Calculated properties

According to DSH, a substitutional nitrogen impurity at the oxygen site (site 3 of 3) in orthorhombic Rb2LiAsO4 [Cmc21] (1 in every 24 substituted) has a calculated widest band gap in the vicinity of the Fermi level of 5.779 eV, a calculated E_LUMO − E_HOMO of 5.779 eV, a total spin magnetic moment of the cell of 1 μ_B and a largest atomic spin magnetic moment of 0.605 μ_B.

At the LDA level, the (001) cubic CoAl12 surface [Im-3] (film 11.1 angstroms in thickness) (remark: doubtful: it includes the strain energy of another functional's geometry) shows a surface energy γ of 1.2 J/m².

At the r2SCAN level, monoclinic InGa2Bi3 [P2/m] shows a mean bond length at the Ga site for 12-fold coordination of 3.390 angstrom.

At the PBEsol level, the (010) orthorhombic HfZr3N2 surface [Amm2] (film 3.8 angstroms in thickness) shows a work function Φ of 3.6 eV.

At the WC level, a (101)-cut slab of Ti2Pd (approximately 12 Å thick, with Hf on the outermost Ti sites) shows a work function Φ of 2.9 eV.

At the r2SCAN+rVV10 level, a neutral lead vacancy defect in a sheet of In2PbF4 (cell size N_atoms = 28) (remark: doubtful) shows an EA of 4.7 eV.

According to PBEsol, a substitutional zinc impurity at the magnesium site in tetragonal MgHf2Zr [P4mm] (1 in every 9 substituted) has a density of states N(E) averaged over approximately EF ± 0.4 eV of 0.900 states/eV per atom.

At the MS-PBEl level, the (0001) rhombohedral Mg3Bi2 surface [R-3c] (film 11.5 angstroms in thickness) (remark: doubtful: it includes the strain energy of another functional's geometry) shows a surface energy γ of 0.3 J/m².